compound	space group	system	functional	remark	result
periodic bulk crystal of GaF3	R-3c	etch reaction GaF3(s) + 2 Htfac(g) → GaF(tfac)2(g) + 2 HF(g) (tfac = trifluoroacetylacetonate)	RPBE//r²SCAN+rVV10	only r2SCAN+rVV10 has a lab check's verdict	energy of the overall reaction per atom removed 0.77 eV
interstitial O near the interface of orthorhombic HfO2(100) on amorphous SiO2	-	5.6 Å into the orthorhombic HfO2 from interface 2, bonded to 3 Hf + 1 O at charge 0, bonded to 3 Hf at charge -2	HSE	one site in one model; a metastable level; this method missed its lab check; includes rebonding	vertical -1 → 0 transition level above the valence band maximum of orthorhombic HfO2 0.21 eV; energy gained by relaxing the defect in charge state 0 from the geometry of charge state -1 2.69 eV; configuration-coordinate difference ΔQ between the 0 and -1 charge states 4.5 amu^½ Å